Task: estimate the r²SCAN result for Pt$_{2}$AgGa$_{2}$ in P$\bar{3}$m1 (lattice fixed to that of Pt$_{2}$ZnGa$_{2}$).
Answer: density of states within about 0.2 eV of the Fermi level 0.303 states/eV per atom

Q: What does GGA-PBEsol give for RuAl in P4mm?
A: The density of states within about 0.2 eV of the Fermi level is 0.711 states/eV per atom.